At the r2SCAN+rVV10 level, one He atom in amorphous GeSe (at one cell's lowest site, centred 3.37 Å from the nearest atom of the undisturbed glass, closest contact He to Se 3.42 Å, at rest) (remark: a learned potential made the glass) shows a Bader charge on He of -0.02 e, a maximum displacement d$_{max}$ of any glass atom of 0.05 Å and a strain energy stored in the glass of 0.00 eV.